Computed values

With r2SCAN+rVV10, we obtain for Bi substituting for Pt (next to 6 Te) in VPt3Se6Te2 (P-3m1) (1 in 9) a DOS within ~0.4 eV of E_F of 0.364 states/eV per atom, a spin polarization ratio near the Fermi energy of 52.81 %, a total magnetic moment per cell of 3.917 Bohr magnetons and a maximum local spin moment of 1.698 Bohr magnetons. Calculations on the point defect Va_Te⁰ (site 7 of 10) in hafnium vanadium palladium telluride HfVPd3Te10 (P1, no. 1) (30-atom simulation cell) with PBEsol yield a DOS within ~0.4 eV of E_F of 0.487 states/eV per atom, a spin polarization ratio near the Fermi energy of 14.39 %, a total magnetic moment per cell of 2.443 Bohr magnetons and a maximum local spin moment of 1.425 Bohr magnetons. With PBEsol, we obtain for Fe6Co (R-3m) a DOS within ~0.4 eV of E_F of 0.853 states/eV per atom, a spin polarization ratio near the Fermi energy of 22.80 % and a maximum local spin moment of 2.492 Bohr magnetons. Calculations on the point defect Pt_Mo in tantalum molybdenum nitride TaMoN (P4/nmm, no. 129) (on 1 of 8 sublattice sites) with PBEsol yield a DOS within ~0.4 eV of E_F of 0.370 states/eV per atom. Calculations on the point defect Cd_Co in Heusler Co2FeSi (on 1 of 16 sublattice sites) with r²SCAN yield a DOS within ~0.4 eV of E_F of 0.484 states/eV per atom, a spin polarization ratio near the Fermi energy of -43.89 %, a total magnetic moment per cell of 46.12 Bohr magnetons and a maximum local spin moment of 3.085 Bohr magnetons. Calculations on Y6Ta12ON23 (Cm, no. 8) with PBEsol yield a DOS within ~0.4 eV of E_F of 0.184 states/eV per atom. Calculations on the lanthanum palladium gold phosphide La2Pd3AuP4 (P-4m2, no. 115) with HSE06 yield a DOS within ~0.4 eV of E_F of 0.258 states/eV per atom. Calculations on the point defect Au_Pd (site 2 of 5) in intermetallic ScPd14Zn (P4/mmm, no. 123) (3.57% Au doping) with LDA yield a DOS within ~0.4 eV of E_F of 1.088 states/eV per atom.